{"compound": "a-SiO2 with a surface OH coverage of 4.1 per nm²", "system": "reaction O-H* + Ru(cymene)(chd) → O-Ru(chd)(cymene·H)* (Ru(cymene)(chd) = (1,3-cyclohexadiene)(p-cymene)ruthenium), simulation cell cross-section 1.45 nm²", "method": "r²SCAN+rVV10", "remark": "one patch of a glass that a learned potential made; the reference surface relaxed to a lower form; the slab has a lower form", "qB(reacting O, TS) from Bader charge analysis [e]": -1.52, "qB(reacting H, TS) from Bader charge analysis [e]": 0.26, "qB(reacting Ru, TS) from Bader charge analysis [e]": 0.76, "qB(reacting C, TS) from Bader charge analysis [e]": -0.12}